First-principles data

With PBE+D3(BJ), we obtain for Sn4C3Ge (P-4m2) a volume of 19.0 Å³/atom.